First-principles data

orthorhombic distrontium cuprate [Immm, no. 71], Re replacing Sr, 1 in 10; r2SCAN meta-GGA; DOS near E<sub>F</sub> (about ±0.4 eV) 0.175 states/eV per atom
orthorhombic LaFeAl<sub>4</sub> intermetallic [Pmma, no. 51]; AM05; DOS near E<sub>F</sub> (about ±0.4 eV) 0.608 states/eV per atom
monoclinic Sn<sub>5</sub>HgSe<sub>6</sub> (tin mercury selenide) [C2/m, no. 12], Bi replacing Sn (site 1 of 3), 1 in 15; r2SCAN+SOC; DOS near E<sub>F</sub> (about ±0.4 eV) 0.263 states/eV per atom
PtTa<sub>2</sub>S<sub>4</sub>Se<sub>2</sub>, Br replacing Se in a sheet, 1 in 10; DFT-LDA; DOS near E<sub>F</sub> (about ±0.4 eV) 0.151 states/eV per atom
trigonal Zr<sub>3</sub>IrRh<sub>2</sub>Zn<sub>3</sub> intermetallic [P31m, no. 157], neutral N interstitial defect, 27-atom cell; optB88-vdW; DOS near E<sub>F</sub> (about ±0.4 eV) 0.666 states/eV per atom
tetragonal Cu<sub>3</sub>AlS<sub>4</sub> (copper aluminum sulfide) [I-42m, no. 121], Te replacing S, 1 in 16; HSE06 hybrid DFT; DOS near E<sub>F</sub> (about ±0.4 eV) 0.491 states/eV per atom
TaNbMoP3 [Amm2]; HSE06 hybrid DFT; DOS near E<sub>F</sub> (about ±0.4 eV) 0.232 states/eV per atom
monoclinic Ni<sub>5</sub>As<sub>2</sub> (nickel arsenide) [C2/c, no. 15]; r2SCAN+rVV10; DOS near E<sub>F</sub> (about ±0.4 eV) 0.621 states/eV per atom
hexagonal Au<sub>2</sub>InSn<sub>3</sub> intermetallic [P-6m2, no. 187], neutral In-on-Au antisite defect (next to 1 Au, 1 In and 6 Sn), 36-atom cell; WC; DOS near E<sub>F</sub> (about ±0.4 eV) 0.425 states/eV per atom
hexagonal Nb<sub>4</sub>AgSnC<sub>2</sub> (niobium silver tin carbide) [P-6m2, no. 187], neutral interstitial Sn, 32-atom cell; HSE06 hybrid DFT; DOS near E<sub>F</sub> (about ±0.4 eV) 0.345 states/eV per atom
hexagonal V<sub>2</sub>TaMoS<sub>8</sub> (vanadium tantalum molybdenum sulfide) [P-6m2, no. 187], Cl replacing S (site 4 of 4), 1 in 24; r2SCAN+D3(BJ); DOS near E<sub>F</sub> (about ±0.4 eV) 0.287 states/eV per atom; near-E<sub>F</sub> spin polarization -35.03 %; total spin moment per cell 6.487 μB; maximum site-projected spin moment 0.979 μB
rock-salt hafnium carbide, Re replacing Hf, 1 in 16; SOGGA; DOS near E<sub>F</sub> (about ±0.4 eV) 0.268 states/eV per atom
tetragonal CaCo<sub>4</sub>Sn<sub>6</sub> intermetallic [I-42m, no. 121]; DFT (PBEsol); DOS near E<sub>F</sub> (about ±0.4 eV) 0.490 states/eV per atom; Hill-averaged shear modulus G<sub>H</sub> 62.66 GPa; VRH Young's modulus 158.0 GPa; elastic constant C<sub>11</sub> 205.9 GPa; elastic constant C<sub>12</sub> 43.34 GPa; elastic constant C<sub>13</sub> 71.98 GPa
tetragonal Zr<sub>2</sub>MnPt<sub>9</sub> intermetallic [P4/mmm, no. 123], neutral C interstitial defect, 24-atom cell; r2SCAN+rVV10; DOS near E<sub>F</sub> (about ±0.4 eV) 0.328 states/eV per atom; near-E<sub>F</sub> spin polarization 5.01 %; total spin moment per cell 8.822 μB; maximum site-projected spin moment 4.366 μB
triclinic Rh<sub>4</sub>Co<sub>6</sub>NiRu intermetallic [P-1, no. 2]; HSE12s (remark: doubtful: the cell isn't fully relaxed); DOS near E<sub>F</sub> (about ±0.4 eV) 0.311 states/eV per atom; near-E<sub>F</sub> spin polarization -23.78 %; maximum site-projected spin moment 2.528 μB
hexagonal MoVS<sub>3</sub>Te [P-6m2, no. 187], neutral missing S atom (site 3 of 3), 36-atom cell; r2SCAN meta-GGA; DOS near E<sub>F</sub> (about ±0.4 eV) 0.315 states/eV per atom; near-E<sub>F</sub> spin polarization -9.75 %; total spin moment per cell 7.649 μB; maximum site-projected spin moment 1.514 μB